## amorphous In-Ga-Zn-O (In:Ga:Zn = 1:2:1), Zn atom (neighbours O at 1.90, 1.96, 2.07 and 2.34 Å; nearest metal Ga at 3.04 Å; 2.32 Å from the defect) at an O vacancy (charge +1; the missing O was bonded to 1 In, 2 Ga and 1 Zn; nearest metals Ga at 1.8 Å, Zn at 2.3 Å, Ga at 2.4 Å, In at 2.5 Å and Ga at 3.6 Å)
DFT (r2SCAN) results
remark: not checked against measurements; a learned potential made the glass; the isotropic part lacks core polarization; this form is never the stable one in HSE06
⁶⁷Zn isotropic hyperfine parameter A<sub>iso</sub>: 24.2 MHz
⁶⁷Zn hyperfine principal value (smallest in magnitude): 21.7 MHz
⁶⁷Zn HFC tensor principal value of intermediate magnitude: 22.3 MHz
zinc-67 principal hyperfine parameter A of largest magnitude: 28.8 MHz

## amorphous In-Ga-Zn oxide (In:Ga:Zn = 1:1:2), Zn atom (neighbours O at 1.91, 1.93, 2.02 and 2.32 Å; nearest metal Zn at 3.11 Å; 4.58 Å from the defect) at an O vacancy (charge +1; the missing O was bonded to 2 Ga and 1 Zn; nearest metals Ga at 1.6 Å, Ga at 2.0 Å, Zn at 2.3 Å, Zn at 3.5 Å and Ga at 3.6 Å)
DFT (r2SCAN) results
remark: not checked against measurements; a learned potential made the glass; the isotropic part lacks core polarization; this form is never the stable one in HSE06
⁶⁷Zn isotropic hyperfine parameter A<sub>iso</sub>: 8.5 MHz
⁶⁷Zn hyperfine principal value (smallest in magnitude): 7.6 MHz
⁶⁷Zn HFC tensor principal value of intermediate magnitude: 8.1 MHz
zinc-67 principal hyperfine parameter A of largest magnitude: 9.9 MHz

## amorphous gallium zinc oxide with an atomic Ga:Zn ratio of 1:5, Zn atom (neighbours O at 1.90, 1.96 and 2.06 Å; nearest metal Zn at 2.65 Å; 1.83 Å from the defect) with the most spin in its sphere at an O vacancy (charge +1; the missing O was bonded to 4 Zn; nearest metals Zn at 1.8 Å, Zn at 1.9 Å, Zn at 2.0 Å, Zn at 2.4 Å and Zn at 3.1 Å)
DFT (r2SCAN) results
remark: not checked against measurements; a learned potential made the glass; the isotropic part lacks core polarization; this form is never the stable one in HSE06
⁶⁷Zn isotropic hyperfine parameter A<sub>iso</sub>: 274 MHz
⁶⁷Zn hyperfine principal value (smallest in magnitude): 261 MHz
⁶⁷Zn HFC tensor principal value of intermediate magnitude: 266 MHz
zinc-67 principal hyperfine parameter A of largest magnitude: 296 MHz

## amorphous gallium zinc oxide with an atomic Ga:Zn ratio of 1:1, Zn atom (neighbours O at 1.93, 2.10 and 2.11 Å; H at 1.58 Å; nearest metal Ga at 2.84 Å; 1.58 Å from the defect) at an O vacancy holding one H (charge 0; as H on metal; the missing O was bonded to 1 Ga and 2 Zn; nearest metals Zn at 1.5 Å, Zn at 2.1 Å, Ga at 2.7 Å, Ga at 3.0 Å and Ga at 3.4 Å)
HSE06 on r2SCAN geometries results
remark: not checked against measurements; a learned potential made the glass; the isotropic part lacks core polarization; this form is never the stable one in HSE06
⁶⁷Zn isotropic hyperfine parameter A<sub>iso</sub>: 5.3 MHz
⁶⁷Zn hyperfine principal value (smallest in magnitude): 5.1 MHz
⁶⁷Zn HFC tensor principal value of intermediate magnitude: 5.1 MHz
zinc-67 principal hyperfine parameter A of largest magnitude: 5.7 MHz

## InGaZnO<sub>4</sub> (amorphous, quench rate = 270 K/ps), Zn atom (neighbours O at 1.94, 2.00, 2.06 and 2.20 Å; nearest metal Zn at 3.11 Å; 2.09 Å from the defect) at an O vacancy (charge +1; the missing O was bonded to 2 In and 2 Zn; nearest metals Zn at 1.8 Å, In at 2.0 Å, Zn at 2.1 Å, In at 2.4 Å and Ga at 3.4 Å)
DFT (r2SCAN) results
remark: not checked against measurements; a learned potential made the glass; it may ionize in a larger cell; the isotropic part lacks core polarization; this form is never the stable one in HSE06
⁶⁷Zn isotropic hyperfine parameter A<sub>iso</sub>: 62.6 MHz
⁶⁷Zn hyperfine principal value (smallest in magnitude): 59.7 MHz
⁶⁷Zn HFC tensor principal value of intermediate magnitude: 60.8 MHz
zinc-67 principal hyperfine parameter A of largest magnitude: 67.3 MHz

## amorphous indium zinc oxide with an atomic In:Zn ratio of 1:3, Zn atom (neighbours O at 1.94, 1.98, 2.02 and 2.06 Å; nearest metal Zn at 2.64 Å; 3.96 Å from the defect) at an O vacancy holding two H (charge +1; as two H on metals; the missing O was bonded to 1 In and 3 Zn; nearest metals In at 1.9 Å, Zn at 2.1 Å, Zn at 2.2 Å, Zn at 2.4 Å and In at 3.3 Å)
DFT (r2SCAN) results
remark: a learned potential made the glass; the structure isn't a minimum in HSE06; the isotropic part lacks core polarization; this form is never the stable one in HSE06
⁶⁷Zn isotropic hyperfine parameter A<sub>iso</sub>: -13.7 MHz
⁶⁷Zn hyperfine principal value (smallest in magnitude): -11.2 MHz
⁶⁷Zn HFC tensor principal value of intermediate magnitude: -13.8 MHz
zinc-67 principal hyperfine parameter A of largest magnitude: -16.1 MHz

## amorphous In-Ga-Zn oxide (In:Ga:Zn = 1:3:6), Zn atom (neighbours O at 1.97, 2.00, 2.05, 2.08 and 2.15 Å; nearest metal Zn at 2.78 Å; 4.03 Å from the defect) at interstitial H (charge 0; as H on metal; nearest metals Zn at 1.7 Å, Zn at 1.7 Å, Zn at 2.6 Å, Zn at 3.3 Å and Ga at 3.4 Å)
HSE06 on r2SCAN geometries results
remark: a learned potential made the glass; the structure isn't a minimum in HSE06; the isotropic part lacks core polarization; this form is never the stable one in HSE06
⁶⁷Zn isotropic hyperfine parameter A<sub>iso</sub>: -22.4 MHz
⁶⁷Zn hyperfine principal value (smallest in magnitude): -20.6 MHz
⁶⁷Zn HFC tensor principal value of intermediate magnitude: -21.4 MHz
zinc-67 principal hyperfine parameter A of largest magnitude: -25.2 MHz

## amorphous In-Ga-Zn-O (In:Ga:Zn = 3:1:1), Zn atom (neighbours O at 1.90, 1.92, 2.07 and 2.11 Å; nearest metal In at 3.08 Å; 4.74 Å from the defect) at an O vacancy holding two H (charge +1; as two H on metals; the missing O was bonded to 1 In and 3 Zn; nearest metals Zn at 2.0 Å, Zn at 2.1 Å, In at 2.2 Å, Zn at 2.8 Å and Zn at 3.3 Å)
LAK on r2SCAN geometries results
remark: a learned potential made the glass; the structure isn't a minimum in HSE06; the isotropic part lacks core polarization; this form is never the stable one in HSE06
⁶⁷Zn isotropic hyperfine parameter A<sub>iso</sub>: -9.3 MHz
⁶⁷Zn hyperfine principal value (smallest in magnitude): -6.8 MHz
⁶⁷Zn HFC tensor principal value of intermediate magnitude: -8.9 MHz
zinc-67 principal hyperfine parameter A of largest magnitude: -12.2 MHz

## amorphous gallium zinc oxide with an atomic Ga:Zn ratio of 1:2, metal with the most spin at interstitial H (charge 0; with a neutral H atom or a hole on O)
LAK on r2SCAN geometries results
remark: not checked against measurements; a learned potential made the glass; the isotropic part lacks core polarization; such forms are almost never the stable ones; some sites aren't minima in HSE06; some sites ionize in HSE06
isotropic ⁶⁷Zn hyperfine coupling (mean over 8 sites where that is Zn): -34.0 MHz
isotropic ⁶⁷Zn hyperfine coupling (lowest of 8 sites where that is Zn): -54.0 MHz
isotropic ⁶⁷Zn hyperfine coupling (highest of 8 sites where that is Zn): 27.0 MHz
scatter (1σ) of the isotropic ⁶⁷Zn hyperfine coupling (over 8 sites where that is Zn): 26 MHz

## amorphous In-Ga-Zn-O (In:Ga:Zn = 2:3:1), Zn atom (neighbours O at 1.85, 1.96 and 2.06 Å; nearest metal Zn at 2.57 Å; 1.89 Å from the defect) with the most spin in its sphere at an O vacancy (charge +1; the missing O was bonded to 1 In, 1 Ga and 2 Zn; nearest metals Zn at 1.9 Å, Zn at 1.9 Å, Ga at 2.0 Å, In at 2.4 Å and In at 3.3 Å)
LAK on r2SCAN geometries results
remark: not checked against measurements; a learned potential made the glass; the structure isn't a minimum in HSE06; the isotropic part lacks core polarization; this form is never the stable one in HSE06
⁶⁷Zn isotropic hyperfine parameter A<sub>iso</sub>: 266 MHz
⁶⁷Zn hyperfine principal value (smallest in magnitude): 252 MHz
⁶⁷Zn HFC tensor principal value of intermediate magnitude: 255 MHz
zinc-67 principal hyperfine parameter A of largest magnitude: 290 MHz

## amorphous gallium zinc oxide with an atomic Ga:Zn ratio of 2:1, Zn atom (neighbours O at 1.94, 1.98, 2.05, 2.22 and 2.27 Å; nearest metal Ga at 3.12 Å; 3.34 Å from the defect) at an O vacancy holding one H (charge 0; as H on metal; the missing O was bonded to 2 Ga and 1 Zn; nearest metals Ga at 1.6 Å, Ga at 1.8 Å, Zn at 2.1 Å, Ga at 3.2 Å and Ga at 3.3 Å)
LAK on r2SCAN geometries results
remark: not checked against measurements; a learned potential made the glass; the isotropic part lacks core polarization; this form is never the stable one in HSE06
⁶⁷Zn isotropic hyperfine parameter A<sub>iso</sub>: 13.3 MHz
⁶⁷Zn hyperfine principal value (smallest in magnitude): 11.9 MHz
⁶⁷Zn HFC tensor principal value of intermediate magnitude: 12.5 MHz
zinc-67 principal hyperfine parameter A of largest magnitude: 15.4 MHz

## amorphous In-Ga-Zn oxide (In:Ga:Zn = 1:3:2), Zn atom (neighbours O at 1.93, 1.99, 2.06, 2.11 and 2.14 Å; nearest metal Ga at 2.81 Å; 4.71 Å from the defect) at an O vacancy (charge +1; the missing O was bonded to 2 Ga and 1 Zn; nearest metals Ga at 1.6 Å, Zn at 1.9 Å, Ga at 2.5 Å, Ga at 3.0 Å and In at 3.5 Å)
DFT (r2SCAN) results
remark: not checked against measurements; a learned potential made the glass; it may ionize in a larger cell; the isotropic part lacks core polarization; this form is never the stable one in HSE06
⁶⁷Zn isotropic hyperfine parameter A<sub>iso</sub>: 24.7 MHz
⁶⁷Zn hyperfine principal value (smallest in magnitude): 24.0 MHz
⁶⁷Zn HFC tensor principal value of intermediate magnitude: 24.2 MHz
zinc-67 principal hyperfine parameter A of largest magnitude: 25.8 MHz

## amorphous In-Zn oxide (In:Zn = 1:5), metal with the most spin at interstitial H (charge 0; with a neutral H atom or a hole on O)
LAK on r2SCAN geometries results
remark: a learned potential made the glass; the isotropic part lacks core polarization; such forms are almost never the stable ones; some sites aren't minima in HSE06; some sites ionize in HSE06
isotropic ⁶⁷Zn hyperfine coupling (mean over 10 sites where that is Zn): -31.0 MHz
isotropic ⁶⁷Zn hyperfine coupling (lowest of 10 sites where that is Zn): -52.0 MHz
isotropic ⁶⁷Zn hyperfine coupling (highest of 10 sites where that is Zn): 1.0 MHz
scatter (1σ) of the isotropic ⁶⁷Zn hyperfine coupling (over 10 sites where that is Zn): 17 MHz

## amorphous indium zinc oxide with an atomic In:Zn ratio of 1:2, Zn atom (neighbours O at 1.96, 2.00, 2.00 and 2.02 Å; H at 1.76 Å; nearest metal Zn at 2.88 Å; 1.76 Å from the defect) at an O vacancy holding two H (charge +1; as two H on metals; the missing O was bonded to 2 In and 2 Zn; nearest metals Zn at 1.9 Å, In at 2.1 Å, In at 2.3 Å, Zn at 3.0 Å and Zn at 3.4 Å)
LAK on r2SCAN geometries results
remark: a learned potential made the glass; the isotropic part lacks core polarization; this form is never the stable one in HSE06
⁶⁷Zn isotropic hyperfine parameter A<sub>iso</sub>: -35.6 MHz
⁶⁷Zn hyperfine principal value (smallest in magnitude): -17.6 MHz
⁶⁷Zn HFC tensor principal value of intermediate magnitude: -38.2 MHz
zinc-67 principal hyperfine parameter A of largest magnitude: -51.0 MHz

## amorphous In-Ga-Zn-O (In:Ga:Zn = 1:1:4), Zn atom (neighbours O at 1.87, 2.01 and 2.17 Å; H at 1.63 Å; nearest metal Ga at 2.62 Å; 1.37 Å from the defect) at an O vacancy holding one H (charge 0; as H on metal; the missing O was bonded to 2 Ga and 2 Zn; nearest metals Zn at 1.4 Å, Ga at 1.9 Å, Ga at 2.3 Å, Zn at 2.6 Å and Zn at 3.0 Å)
LAK on r2SCAN geometries results
remark: not checked against measurements; a learned potential made the glass; the isotropic part lacks core polarization; this form is never the stable one in HSE06
⁶⁷Zn isotropic hyperfine parameter A<sub>iso</sub>: -16.4 MHz
⁶⁷Zn hyperfine principal value (smallest in magnitude): -12.8 MHz
⁶⁷Zn HFC tensor principal value of intermediate magnitude: -15.4 MHz
zinc-67 principal hyperfine parameter A of largest magnitude: -21.1 MHz

## amorphous In-Ga-Zn-O (In:Ga:Zn = 5:1:6), Zn atom (neighbours O at 1.90, 1.93 and 1.96 Å; nearest metal Zn at 2.97 Å; 1.92 Å from the defect) with the most spin in its sphere at an O vacancy (charge +1; the missing O was bonded to 4 Zn; nearest metals Zn at 1.8 Å, Zn at 1.8 Å, Zn at 1.9 Å, Zn at 2.1 Å and Ga at 3.4 Å)
DFT (r2SCAN) results
remark: not checked against measurements; a learned potential made the glass; it may ionize in a larger cell; the isotropic part lacks core polarization; this form is never the stable one in HSE06
⁶⁷Zn isotropic hyperfine parameter A<sub>iso</sub>: 145 MHz
⁶⁷Zn hyperfine principal value (smallest in magnitude): 135 MHz
⁶⁷Zn HFC tensor principal value of intermediate magnitude: 139 MHz
zinc-67 principal hyperfine parameter A of largest magnitude: 160 MHz

## amorphous indium zinc oxide with an atomic In:Zn ratio of 2:1, Zn atom (neighbours O at 1.97, 1.98, 1.98 and 2.01 Å; H at 1.72 Å; nearest metal Zn at 2.80 Å; 1.72 Å from the defect) at interstitial H (charge 0; as H on metal; nearest metals Zn at 1.7 Å, In at 2.3 Å, Zn at 2.4 Å, Zn at 2.6 Å and In at 3.2 Å)
DFT (r2SCAN) results
remark: a learned potential made the glass; the structure isn't a minimum in HSE06; the isotropic part lacks core polarization; this form is never the stable one in HSE06
⁶⁷Zn isotropic hyperfine parameter A<sub>iso</sub>: -65.2 MHz
⁶⁷Zn hyperfine principal value (smallest in magnitude): -43.1 MHz
⁶⁷Zn HFC tensor principal value of intermediate magnitude: -69.2 MHz
zinc-67 principal hyperfine parameter A of largest magnitude: -83.4 MHz

## amorphous In-Ga-Zn oxide (In:Ga:Zn = 2:1:3), Zn atom (neighbours O at 1.89, 1.96 and 1.99 Å; nearest metal In at 2.78 Å; 1.56 Å from the defect) at an O vacancy (charge +1; the missing O was bonded to 1 In and 2 Zn; nearest metals Zn at 1.6 Å, In at 2.0 Å, Zn at 2.5 Å, Zn at 3.3 Å and Zn at 3.4 Å)
HSE06 on r2SCAN geometries results
remark: not checked against measurements; a learned potential made the glass; the structure isn't a minimum in HSE06; it may ionize in a larger cell; the isotropic part lacks core polarization; this form is never the stable one in HSE06
⁶⁷Zn isotropic hyperfine parameter A<sub>iso</sub>: 67.1 MHz
⁶⁷Zn hyperfine principal value (smallest in magnitude): 58.7 MHz
⁶⁷Zn HFC tensor principal value of intermediate magnitude: 63.0 MHz
zinc-67 principal hyperfine parameter A of largest magnitude: 79.4 MHz

## amorphous In-Ga-Zn-O (In:Ga:Zn = 3:1:2), Zn atom (neighbours O at 2.02, 2.06, 2.09, 2.17 and 2.19 Å; H at 1.92 Å; nearest metal Ga at 2.84 Å; 1.92 Å from the defect) at interstitial H (charge 0; as H on metal; nearest metals Zn at 1.9 Å, In at 2.0 Å, Ga at 2.6 Å, In at 2.9 Å and Zn at 3.0 Å)
HSE06 on r2SCAN geometries results
remark: a learned potential made the glass; the structure isn't a minimum in HSE06; the isotropic part lacks core polarization; this form is never the stable one in HSE06
⁶⁷Zn isotropic hyperfine parameter A<sub>iso</sub>: -39.2 MHz
⁶⁷Zn hyperfine principal value (smallest in magnitude): -28.5 MHz
⁶⁷Zn HFC tensor principal value of intermediate magnitude: -40.6 MHz
zinc-67 principal hyperfine parameter A of largest magnitude: -48.5 MHz

## amorphous indium zinc oxide with an atomic In:Zn ratio of 1:1, Zn atom (neighbours O at 1.95, 1.97, 1.97 and 2.21 Å; H at 1.83 Å; nearest metal Zn at 2.83 Å; 1.83 Å from the defect) at interstitial H (charge 0; as H on metal; nearest metals Zn at 1.8 Å, Zn at 1.8 Å, In at 2.9 Å, In at 3.0 Å and Zn at 3.2 Å)
DFT (r2SCAN) results
remark: a learned potential made the glass; the structure isn't a minimum in HSE06; the isotropic part lacks core polarization; this form is never the stable one in HSE06
⁶⁷Zn isotropic hyperfine parameter A<sub>iso</sub>: -40.4 MHz
⁶⁷Zn hyperfine principal value (smallest in magnitude): -25.7 MHz
⁶⁷Zn HFC tensor principal value of intermediate magnitude: -43.8 MHz
zinc-67 principal hyperfine parameter A of largest magnitude: -51.7 MHz

## amorphous gallium zinc oxide with an atomic Ga:Zn ratio of 5:1, Zn atom (neighbours O at 1.86, 1.98, 2.03 and 2.08 Å; nearest metal Ga at 2.67 Å; 4.87 Å from the defect) at an O vacancy holding one H (charge 0; as H on metal; the missing O was bonded to 3 Ga; nearest metals Ga at 1.6 Å, Ga at 1.8 Å, Ga at 2.0 Å, Ga at 3.5 Å and Ga at 3.5 Å)
DFT (r2SCAN) results
remark: not checked against measurements; a learned potential made the glass; the structure isn't a minimum in HSE06; the isotropic part lacks core polarization; this form is never the stable one in HSE06
⁶⁷Zn isotropic hyperfine parameter A<sub>iso</sub>: 14.6 MHz
⁶⁷Zn hyperfine principal value (smallest in magnitude): 13.7 MHz
⁶⁷Zn HFC tensor principal value of intermediate magnitude: 14.1 MHz
zinc-67 principal hyperfine parameter A of largest magnitude: 15.9 MHz